DFT results

formula, symmetry, case, method, remark, smallest-magnitude principal value of the ⁷³Ge hyperfine tensor [MHz], ⁷³Ge hyperfine principal value A2 (ordered by magnitude) [MHz], largest-magnitude principal value of the ⁷³Ge hyperfine tensor [MHz]
zincblende SiGe, F-43m, "Ge_i, an ordered alloy, charge +1, spin 1/2, about Cs symmetry, nucleus: Ge with 4 Si at 2.40 to 2.43 Å, 3.18 Å from the atom with the most spin, mean of 2 alike", HSE06 hybrid DFT, this charge is never the stable one; the isotropic part lacks core polarization, -13.5, -13.8, -15.5
rutile GeO2, P42/mnm, "V_Ge, charge -2, spin 1, about Ci symmetry, nucleus: Ge with 6 O at 1.85 to 1.90 Å, 1.9 Å from the atom with the most spin, mean of 2 alike", HSE06 hybrid DFT, the isotropic part lacks core polarization, 5.63, 5.87, 6.08
diamond-cubic Ge, Fd-3m, "vacancy of Ge next to a vacancy of Ge, at the measured lattice, charge -3, spin 1/2, about C1 symmetry, nucleus: Ge with 4 Ge at 2.45 to 2.52 Å, 2.52 Å from the atom with the most spin", HSE06 hybrid DFT, "probably depends on the cell's size; sensitive to the k-mesh; rough, as it's sensitive to the k-mesh; the isotropic part lacks core polarization", -18.0, -18.8, -25.8